Formula, Space group, Theory, Result, observed
intermetallic Ni3Cu, I4/mmm, r²SCAN, ρ_calc 9.31 g/cm³; ΔE vs. competing phases 41 meV atom⁻¹; cohesive energy Ec 4.41 eV/atom; DOS at EF 0.83 per eV per atom, -
Ca2BeSi2O7, P-421m, r²SCAN, ρ_calc 3.12 g/cm³; ΔE vs. competing phases -11 meV atom⁻¹; cohesive energy Ec 6.34 eV/atom, density = 3.03 g/cm³ (gugiaite)